Crystal	Space group	Functional	Remark	Enthalpy of formation [eV per atom]
PbFe2SnO6	Pmn21	DFT-r2SCAN	not the ground state; doubtful: it includes the strain energy of another functional's geometry	-1.46